DFT results

r2SCAN run on LaMnCoGe [R3m] (remark: doubtful: it includes the strain energy of another functional's geometry) finished: mixing energy relative to LaCo2Ge and LaMn2Ge in the R-3m structure = -167.0 meV per atom